Simulation summary

According to r2SCAN+rVV10, vanadium on W's site beside O on Se's site in free-standing monolayer 2H-WSe2 (remark: a lower bound, as the guest's own compounds aren't counted; not checked against measurements) has an E_form (neutral, W-rich, V ref. bcc V, O ref. O2 gas) of -3.01 eV and an E_form (neutral, Se-rich, V ref. bcc V, O ref. O2 gas) of -3.82 eV.
At the HSE level, Y-for-Se substitution in a freestanding 2H-phase MoSe2 monolayer (remark: not checked against measurements) shows a formation energy when neutral (from hcp Y and solid Se) of 1.29 eV.
According to rev-vdW-DF2, substrate-free 1L 2H-MoS2 with one Si adatom (remark: not checked against measurements) has a formation energy when neutral (from diamond-structure Si) of 3.09 eV.
According to rev-vdW-DF2, Ir_Pt point defect in suspended monolayer 1T-PtS2 (remark: not checked against measurements) has a formation energy when neutral (from fcc Ir and fcc Pt) of 0.71 eV.
According to r2SCAN+rVV10, a vanadium–vacancy pair, with V substituting for Mo and the vacancy on the Te sublattice, in free-standing single-layer 2H-MoTe2 (remark: a lower bound, as the guest's own compounds aren't counted; not checked against measurements) has a formation energy of the neutral defect, Mo-rich, relative to body-centred cubic V of 2.20 eV and a formation energy of the neutral defect, Te-rich, relative to body-centred cubic V of 1.87 eV.
According to r2SCAN+rVV10, a through-layer S divacancy on neighbouring sites of the two faces of free-standing single-layer 1T-SnS2 (remark: depends on the cell's size; not checked against measurements) has a formation energy of the neutral defect relative to α-S of 2.85 eV, a neutral defect formation energy (Sn-rich) of 1.47 eV and a neutral defect formation energy (S-rich) of 2.85 eV.
At the HSE level, O-doped puckered GeSe monolayer, O on the Se sublattice, free-standing (remark: not checked against measurements) shows a defect formation energy in the neutral charge state, with chemical potentials set by O2 gas and solid Se of -1.19 eV.
According to rev-vdW-DF2, rhenium on the boron site in freestanding monolayer h-BN (remark: depends on the cell's size; a lower bound, as the guest's own compounds aren't counted; not checked against measurements) has a formation energy E_f of the neutral defect in the B-rich limit, relative to hcp Re of 8.90 eV and a formation energy E_f of the neutral defect in the N-rich limit, relative to hcp Re of 6.35 eV.
At the rev-vdW-DF2 level, a single S interstitial in the interior of a freestanding, 4% biaxially tensile-strained 2H-WS2 monolayer (remark: the same atoms are lower as another defect; not checked against measurements) shows a formation energy of the neutral defect relative to α-S of 4.41 eV, a neutral defect formation energy (W-rich) of 5.58 eV and a neutral defect formation energy (S-rich) of 4.41 eV.
At the rev-vdW-DF2 level, B_Se in free-standing monolayer InSe (remark: not checked against measurements) shows a formation energy when neutral (from α-B and solid Se) of 4.26 eV.
At the rev-vdW-DF2 level, Se_S in free-standing monolayer Janus 2H-MoSSe (remark: not checked against measurements) shows a formation energy of the neutral defect relative to solid Se and α-S of 0.35 eV.
According to rev-vdW-DF2, Ge-doped puckered SnSe monolayer, Ge on the Sn sublattice, free-standing (remark: not checked against measurements) has a formation energy when neutral (from diamond-structure Ge and α-Sn) of 0.42 eV.